DFT results

When an O vacancy with 2 N in place of 2 O beside it near the interface of amorphous SiO2 on amorphous InGaZnO4 (6.4 Å into the amorphous InGaZnO4 from interface 1) is calculated with HSE06 (remark: one site in one model; the glass itself may hold the carrier; the defect moves or rebonds away from this site; a nearby site is lower; a lower state of another sort isn't counted; includes a wider rearrangement of the stack; an unsure charge correction; this method missed its lab check), the +6/0 CTL referenced to the VBM of amorphous InGaZnO4 is 2.16 eV and the +5/0 CTL referenced to the VBM of amorphous InGaZnO4 is 2.19 eV.